r2SCAN+D3(BJ)-ATM run on Al3As2In2P3 (Imm2) (remark: doubtful) finished: electron effective mass = 0.39 m_e
DFT (PBEsol) run on As2CuK2Rb3 (R-3m) finished: electron effective mass = 0.19 m_e
DFT (PBEsol) run on Mg2S2SeZn (Cmc2_1) finished: electron effective mass = 0.20 m_e
EV93 run on Al4CdP3SbSe (Pm) finished: electron effective mass = 0.42 m_e